First-principles data

rev-vdW-DF2 run on reaction cyclo[C(CH3)(CHC(CH3)(O))OSi]* → SiOC(CH3)(CHC(CH3)(O))* on Rh(100) (remark: further bonds break past the saddle) finished: breaking C-Si bond distance at the TS = 3.37 Å, absolute value of the transition-state imaginary frequency, frozen slab = 88 1/cm, net Bader charge on the adsorbate in the activated complex = 0.26 e, zero-point energy correction to the forward activation energy = -0.02 eV
rev-vdW-DF2 run on reaction SiCH3* → CH3* + Si* on Si-terminated TaSi2(10-12) precovered with 11.8 Si per nm², 1.53 nm² surface supercell (remark: the barrier may be too high, as the path starts above the reactants' lowest state) finished: breaking C-Si bond distance at the TS = 2.25 Å, absolute value of the transition-state imaginary frequency, frozen slab = 268 1/cm, net Bader charge on the adsorbate in the activated complex = -0.16 e, zero-point energy correction to the forward activation energy = -0.07 eV